First-principles data

According to r²SCAN, P on Si's site with added H near the interface of SiO2 on the polar faces of 4H-SiC (5.8 Å into the 4H-SiC from interface 1, the Si face, (0001), of 4H-SiC against SiO2) (remark: one site in one model; the passivant doesn't stay bonded at the defect; not checked against measurements) has a passivation reaction energy (negative if exothermic) exchanging atoms with H2 molecules (Fermi level at mid-gap of 4H-SiC) of 2.06 eV.
According to r²SCAN, C on N's site with added H near the interface of Al2O3 on GaN(0001) (1.5 Å deep in GaN, interface 1, Ga-face (0001) GaN/Al₂O₃) (remark: one site in one model; its depth differs with its charge; not checked against measurements) has a passivation reaction energy (negative if exothermic) exchanging atoms with H2 molecules (Fermi level at mid-gap of GaN) of -0.58 eV.
At the HSE06 level, Mg on Ga's site with added H near the interface of Si3N4 on the polar faces of GaN (0.9 Å deep in GaN, interface 1, Ga-face (0001) GaN/Si₃N₄) (remark: one site in one model; its depth differs with its charge; not checked against measurements) shows a passivation reaction energy (negative if exothermic) exchanging atoms with H2 molecules (Fermi level at mid-gap of GaN) of -1.84 eV.